Q: What does r2SCAN molecular dynamics give for the recoil ejection of Mo from the surface of initially adsorbate-free Mo(100) slab with F added at an areal density of 2.5 nm⁻² (kick along the outward normal to Mo, 9 Mo-Mo and 1 Mo-F bonds to the surface, 1.70 Å below the highest atom, 0.79 nm² cell at 0 K, one trajectory at 7.291 eV recoil)?
A: The Mo height change z(172.43 fs) − z(0) is 3.52 Å and the Mo height change z(224.73 fs) − z(0) is 4.02 Å.